TaAlCo2Cu2 (Imm2) was studied in PBEsol (remark: doubtful: the cell and its end members may not have kept one structure), where its ΔH_mix relative to TaAlCo₄ (F-43m) and TaAlCu₄ (F-43m) equals -5.878 meV/atom.